r²SCAN run on wurtzite gallium(III) nitride in P63mc, No. 186, P(N)-Sc(Ga) complex, spin state with total moment 1 μB for defect charge +1 and 0 μB for defect charge 0 (remark: the pair isn't bound at some charges; one charge would lose its carrier to a band; such values missed their lab check) finished: effective vibrational energy ħΩ of the charge +1 state along the +1/0 configuration coordinate = 28 meV, reorganization energy in charge state 0, from the optimized geometry of charge state +1 = 0.27 eV, Huang–Rhys factor on the q = 0 potential energy surface, starting from the q = +1 structure = 4.9, effective vibrational energy ħΩ of the charge 0 state along the +1/0 configuration coordinate = 37 meV, emission FWHM at 0 K for electron capture in charge state +1 = 0.33 eV
r²SCAN run on amorphous GaZnO_x (Ga/Zn = 1/2), O atom (bonded to 1 Ga and 3 Zn; 3.78 Å from the defect) at an O vacancy holding two H (charge +2; as one H on metal and a hydroxyl; the missing O was bonded to 2 Ga and 1 Zn; nearest metals Ga at 1.9 Å, Ga at 1.9 Å, Ga at 2.9 Å, Zn at 3.0 Å and Zn at 3.3 Å) (remark: such values missed their lab check; a learned potential made the glass) finished: ¹⁷O NMR quadrupolar coupling parameter C_Q = 2.83 MHz, quadrupole asymmetry parameter η = 0.69
HSE06 on r2SCAN geometries run on Cl-doped wurtzite CdSe (P6₃mc) with 6.25% of the Se sites replaced by Cl (1.1×10²¹ cm⁻³), periodically repeated neutral impurity, at the pure host's r2SCAN+rVV10 lattice constants, SOC not included (remark: not checked against measurements) finished: Fermi energy above the conduction band edge for jellium doping of the pure host to the same electron density = 1.591 eV
r²SCAN run on Ru_Si substitutional defect at the (114) symmetric [1-10]-tilt grain boundary in C11b WSi2, 1 solute atom per 0.82 nm² (remark: not checked against measurements; the fracture surfaces are metastable) finished: Rice-Wang embrittlement energy per solute atom, signed negative for embrittlers and positive for cohesion enhancers, solute at its lowest-energy site on either fracture surface = 1.11 eV, ΔW_sep per unit area with the solute on its preferred fracture surface, at the most stable site = 0.22 J/m², solute segregation energy to the free surface of WSi2, substitutional bulk reference, most favourable site on either fracture surface (negative favours segregation) = -2.57 eV
PBEsol on HSE06 geometries run on rock-salt magnesia, point defect Li(Mg), charge +1, spin 1, about Cs symmetry, nucleus: O with 6 Mg at 2.08 to 2.14 Å, 2.96 Å from the atom with the most spin, mean of 2 alike (remark: HSE06, which gave the structure, may spread the hole too far) finished: isotropic ¹⁷O HFCC = -0.64 MHz, A_dip(¹⁷O) (A∥ = A_iso + 2A_dip) = -3.11 MHz, CQ(¹⁷O) = -0.70 MHz, ∫(ρ↑ − ρ↓) dV over the atom's Voronoi cell = 0.043 electrons
HISS run on bixbyite indium sesquioxide in Ia-3, No. 206, point defect F(i), spin state with total moment 2 μB for defect charge +1 and 1 μB for defect charge 0 (remark: the same atoms are lower as another defect; from an extrapolated curve; such values missed their lab check) finished: reorganization energy in charge state +1, from the optimized geometry of charge state 0 = 1.09 eV, Huang–Rhys factor on the q = +1 potential energy surface, starting from the q = 0 structure = 38
HISS run on InGaZnO4 (indium gallium zinc oxide) in P2/m, No. 10, Li(Zn)-N(O) complex, ordered-cation model, O site with local environment Ga×2, Zn×2, mean 2.03 Å, N↑ − N↓ equivalent to 1 μB at q = -1 and 0 μB at q = -2 (remark: the pair isn't bound at some charges; such values missed their lab check) finished: reorganization energy in charge state -1, from the optimized geometry of charge state -2 = 1.78 eV, Huang–Rhys factor on the q = -1 potential energy surface, starting from the q = -2 structure = 81, effective vibrational energy ħΩ of the charge -1 state along the -1/-2 configuration coordinate = 20 meV, reorganization energy in charge state -2, from the optimized geometry of charge state -1 = 1.28 eV, Huang–Rhys factor on the q = -2 potential energy surface, starting from the q = -1 structure = 52, effective vibrational energy ħΩ of the charge -2 state along the -1/-2 configuration coordinate = 21 meV
harmonic transition-state theory on optB88-vdW//rev-vdW-DF2 run on reaction SiH3Cl* → SiH2Cl* + H* on Ru/Si-terminated CsCl-type RuSi(110) with 3.1 PF3 per nm² preadsorbed, A = 0.97 nm² (remark: the same calculation in rev-vdW-DF2 missed its lab check on clean surfaces' barriers) finished: log10 of the site-normalized backward rate constant in s⁻¹ at unit coverages, 300 °C = 9.3, log10(reaction probability per collision from the gas) at 300 °C, site blocking by the layer ignored = 0.0
ωB97X-D3(BJ) run on gas-phase protolysis Ru(acac)2(CO)2 + HI → Ru(acac)I(CO)2 + Hacac, Hacac: acetylacetone (enol), acac: acetylacetonate finished: new Ru–I bond length in the first product = 2.57 angstrom, Mayer bond index for the Ru-I bond formed in the first product = 1.19, first product's Hirshfeld charge on ruthenium = 0.38 e, H-O distance (new bond, second product) = 1.01 angstrom, Mayer bond order of the second product's new hydrogen–oxygen bond = 0.86
HSE06 on r2SCAN geometries run on amorphous In-Zn oxide (In:Zn = 5:1), In atom (bonded to 5 O; 2.82 Å from the defect) at an O vacancy with one H 2.8 Å away (charge -1; as H on metal; the missing O was bonded to 3 In; the metals nearest to the vacant site are In at 1.5 Å, In at 1.9 Å, In at 2.3 Å, In at 2.8 Å and In at 3.4 Å) (remark: such values missed their lab check, which had only other elements; a learned potential made the glass; metals trap two of the electrons, and in HSE06 such forms are almost never as stable as charge +1) finished: ¹¹⁵In NQCC (C_Q) = 243 MHz
PBEsol on r2SCAN geometries run on NbSi2 in P6222, dissolved Ag, rich limits set by the pure elements or spontaneous vacancies, ignoring other compounds (remark: not checked against measurements) finished: activation energy for interstitial diffusion at equilibrium under Nb-rich conditions, referenced to the most stable site = 4.35 eV, activation energy for interstitial diffusion at equilibrium under Si-rich conditions, referenced to the most stable site = 3.93 eV
ωB97M-V/SMD//B3LYP-D4 run on TS-1 of Si-Si bond breaking by HF in the silicon model cluster SiH2(SiH3)-SiH3 in aqueous solution, 6 further explicit waters, etchant at 1 mol/L, associative path; at this point: Si-F forms and 2 H transfers finished: Wiberg bond order (WBO) of the silicon–silicon bond to the leaving group = 0.91, intrinsic atomic orbital partial charge on the central silicon atom = 0.39 e, partial charge on the leaving silicon from intrinsic atomic orbital analysis = 0.27 e, Wiberg bond index of the forming Si–F bond = 0.16